Calculated properties

When AlGa5N6 (#65) (-1% isotropic strain within the (001) plane) is calculated with GFN1-xTB (tight binding), the strain energy is 1.756 meV/atom and the mean in-plane stress σ∥ (positive = tensile) is -2.590 GPa.